First-principles data

[PBEsol] CdNi2O4 (#227): volume per atom = 11 Å^3/atom
[r2SCAN] B6P5As (#8), C_P (site 4 of 5), 1 in 15: lattice constant a = 10.63 Å, lattice parameter b = 3.204 Å, unit cell dimension c = 9.076 Å, ⟨d⟩ from the doped site to its 4 NNs = 1.712 Å, per-atom volume change ΔV/V0 = -2.669 %
[r2SCAN] Zr3CN (#161), O_C, 1 in 6: lattice constant a = 5.691 Å, unit cell dimension c = 15.90 Å, ⟨d⟩ from the doped site to its 6 NNs = 2.320 Å, per-atom volume change ΔV/V0 = -0.641 %
[SevenNet-0 (machine-learned potential)] Na2ZnGeO4 (#20): arithmetic mean of the Voigt and Reuss shear moduli = 22.68 GPa, E_VRH = 60.88 GPa, Voigt-Reuss-Hill Poisson ratio ν_VRH = 0.342, longitudinal sound velocity vl (polycrystalline) = 5.090 km s⁻¹, shear sound speed (polycrystalline) = 2.494 km s⁻¹, Debye temperature from elastic constants = 345.1 K